DFT results

PBEsol gives RhMnNi2Se8 (C2/m) (remark: not the ground state) a net magnetization of 0.23 Bohr magnetons per atom. r2SCAN+rVV10 gives CrPd8 (I4/mmm) (remark: not the ground state) a net magnetization of 0.26 Bohr magnetons per atom. HSE06 predicts that AuCrTe2(10-10) surface (R-3m) (d_slab = 4.6 Å) has a net magnetization of 0.79 Bohr magnetons per atom. r2SCAN+rVV10 gives Cr3MnO8 (Cm) a net magnetization of 0.75 Bohr magnetons per atom. LDA gives Cr2AlC(11-20) surface (R-3m) (d_slab = 4.2 Å) a net magnetization of 1.00 Bohr magnetons per atom. r²SCAN predicts that LaFe2AlO6(100) surface (Imm2) (d_slab = 5.6 Å) has a net magnetization of 1.00 Bohr magnetons per atom. HISS predicts that LaPdMnGe2 (I-4m2) has a net magnetization of 0.87 Bohr magnetons per atom. PBEsol gives MnAlSi (P4/nmm) a net magnetization of 0.54 Bohr magnetons per atom. r2SCAN+rVV10 predicts that a 2D sheet of PbMnBr4 (P2/m) (1 ML) has a net magnetization of 0.83 Bohr magnetons per atom. HISS gives a slab model of the (110) surface of Pt4Pd5Zn4 (around 14 Å in thickness, indices relative to the ordered structure's axes, outermost Pt exchanged for Ni) a net magnetization of 0.10 Bohr magnetons per atom. PBEsol predicts that Fe8Pt(100) surface (I4/mmm) (d_slab = 17.1 Å) has a net magnetization of 2.34 Bohr magnetons per atom. PBEsol+SOC predicts that a slab model of the (001) surface of Tm (t ≈ 8 Å, outermost Tm atoms replaced with La) (remark: doubtful) has a net magnetization of 0.46 Bohr magnetons per atom. r²SCAN gives TiCoNiGa(110) surface (F-43m) (d_slab = 4.1 Å) a net magnetization of 0.03 Bohr magnetons per atom. r²SCAN predicts that a slab model of the (111) surface of Hf2Co6B (around 9 Å in thickness, indices relative to the ordered structure's axes, outermost Co exchanged for Ni) has a net magnetization of 0.20 Bohr magnetons per atom. r²SCAN gives BaMnFeAs2(100) surface (I-4m2) (d_slab = 7.9 Å) (remark: doubtful) a net magnetization of 1.39 Bohr magnetons per atom. HSE06 gives BaFeCoP2(100) surface (I-4m2) (d_slab = 3.7 Å) a net magnetization of 1.00 Bohr magnetons per atom. PBEsol predicts that a slab model of the (101) surface of GdCo2B2 (approximately 10 Å thick) has a net magnetization of 1.42 Bohr magnetons per atom. SOGGA predicts that a slab model of the (10-10) surface of KCoCl3 (around 12 Å in thickness, indices relative to the ordered structure's axes, outermost K exchanged for Na) has a net magnetization of 0.60 Bohr magnetons per atom. HSE06 predicts that double perovskite Ca2FeOsO6(010) surface (d_slab = 11.0 Å) (remark: doubtful) has a net magnetization of 0.20 Bohr magnetons per atom. r²SCAN gives URhSn (P-62m) a net magnetization of 0.78 Bohr magnetons per atom. WC gives the (001) surface of MnTiF6 (Fm-3m) (15.8 Å film) a net magnetization of 0.62 Bohr magnetons per atom. r²SCAN gives CaMnSb2(100) surface (P4/nmm) (d_slab = 10.7 Å) (remark: not the ground state) a net magnetization of 0.89 Bohr magnetons per atom. MS-B86bl gives Sr2IrO4 (I4/mmm) a net magnetization of 0.10 Bohr magnetons per atom. As measured, Sr2IrO4 (I41/acd) has a saturation moment per atom of 0.0071 μB (polycrystal, 5 K, weak ferromagnet, moment at 70 kOe, vibrating sample magnetometer). PBEsol gives Eu2GeAs2 (Cmc21) a net magnetization of 2.78 Bohr magnetons per atom.